DFT results

tetragonal Sc2CoNiGa10 (space group P4/mmm), neutral scandium on the gallium site (next to 2 Co, 7 Ga and 2 Sc), 28 atoms per supercell | r²SCAN+SOC | density of states within about 0.4 eV of the Fermi level: 0.334 states/eV per atom
cubic NbIrCu4 (space group F-43m), neutral niobium on the copper site, 24 atoms per supercell | r²SCAN+SOC | density of states within about 0.4 eV of the Fermi level: 0.478 states/eV per atom
hexagonal TaWS2Te2 (space group P-6m2), phosphorus on the tellurium site, 1 of 8 replaced | r²SCAN+SOC | density of states within about 0.4 eV of the Fermi level: 0.471 states/eV per atom
rhombohedral La3Ag2Al7 (space group R-3m) | r2SCAN | density of states within about 0.4 eV of the Fermi level: 0.378 states/eV per atom